{"formula": "KNa2AsO4", "sg": "I-42m", "xc": "r2SCAN shifted to the HSE06 gap", "static refractive index n(0)": 1.58, "electronic contribution to the dielectric constant": 2.49, "real refractive index (589 nm)": 1.60, "birefringence Δn at long wavelengths": 0.003, "birefringence (λ = 589 nm)": 0.003, "Abbe coefficient": 52}
{"formula": "orthorhombic ZrAuGe", "sg": "Pnma", "xc": "r2SCAN", "reflectance at a wavelength of 450 nm [%]": 50, "reflectance at a wavelength of 550 nm [%]": 50, "reflectance at a wavelength of 633 nm [%]": 51, "reflectance at a wavelength of 650 nm [%]": 51}
{"formula": "LaPtSn3", "sg": "Cmmm", "xc": "r2SCAN", "per-atom electron population of the occupied Sn(5s) states": 1.4, "band center ε_5s − E_F of occupied Sn states [eV]": -7.87, "per-atom electron population of the occupied Sn(5p) states": 2.6, "band center ε_5p − E_F of occupied Sn states [eV]": -3.25}
{"formula": "triclinic Pb5Ti5O14", "sg": "P1", "xc": "r2SCAN+U", "m*_DOS (electrons) [m_0]": 5.4, "effective density of states at the conduction band edge at 300 K [per cm³]": 3.1e+20, "energy difference between the first and second conduction bands [eV]": 0.31, "hole mass [m_0]": 2.5, "density of states effective mass of holes [m_0]": 3.9, "effective valence band density of states (300 K) [per cm³]": 2e+20}
{"formula": "tetragonal BaPt2P2", "sg": "I4/mmm", "xc": "r2SCAN", "electric field gradient V_zz at Ba [×10²¹ V/m²]": -4.26, "(V_xx − V_yy)/V_zz at the Ba site": 0.00, "magnitude of the Ba quadrupole coupling constant [MHz]": 24.3, "highest-frequency Ba NQR line [MHz]": 12.1, "electric field gradient V_zz at P [×10²¹ V/m²]": -4.29, "(V_xx − V_yy)/V_zz at the P site": 0.00}
{"formula": "rhombohedral Cu3TaTe3S", "sg": "R3m", "xc": "r2SCAN+rVV10", "mean net atomic charge of Cu from Bader analysis [e]": 0.22, "mean net atomic charge of Ta from Bader analysis [e]": 1.50, "mean net atomic charge of Te from Bader analysis [e]": -0.44, "mean net atomic charge of S from Bader analysis [e]": -0.85}
{"formula": "orthorhombic Ca2YS3", "sg": "Immm", "xc": "r2SCAN", "remark": "metallic, and in good metals electrons carry most of the heat", "K/G": 1.46, "longitudinal wave velocity [km s⁻¹]": 6.51, "shear sound velocity [km s⁻¹]": 3.89, "Debye sound velocity v_D [km s⁻¹]": 4.31, "Debye temperature [K]": 457, "minimum lattice thermal conductivity [W/mK]": 1.0}
{"formula": "K2Na2ThSe4", "sg": "C2/m", "xc": "r2SCAN+rVV10", "m*_DOS (electrons) [m_0]": 2.4, "effective density of states at the conduction band edge at 300 K [per cm³]": 9.1e+19, "energy difference between the first and second conduction bands [eV]": 0.29, "hole mass [m_0]": 2.1, "density of states effective mass of holes [m_0]": 3.6, "effective valence band density of states (300 K) [per cm³]": 1.7e+20}
{"formula": "monoclinic Ti2S3 (titanium(III) sulfide)", "sg": "Cc", "xc": "HSE06", "highest Ti on-site moment magnitude within atom-centered spheres [Bohr magnetons]": 0.50}
{"formula": "orthorhombic CaMg2Ga6", "sg": "Immm", "xc": "r2SCAN", "K_0 [GPa]": 58}
{"formula": "Ca4AlSn3", "sg": "I4/mcm", "xc": "r2SCAN", "reflectance at a wavelength of 450 nm [%]": 55, "reflectance at a wavelength of 550 nm [%]": 50, "reflectance at a wavelength of 633 nm [%]": 47, "reflectance at a wavelength of 650 nm [%]": 46}
{"formula": "tetragonal Cs3WH8", "sg": "I-42m", "xc": "r2SCAN", "m*_DOS (electrons) [m_0]": 1.8, "effective density of states at the conduction band edge at 300 K [per cm³]": 5.9e+19, "energy separation to the next conduction band of the same spin [eV]": 1.13, "density of states effective mass of holes [m_0]": 20, "effective valence band density of states (300 K) [per cm³]": 2.3e+21, "valence-band separation E_v1 − E_v2 within the VBM spin channel [eV]": 2.03}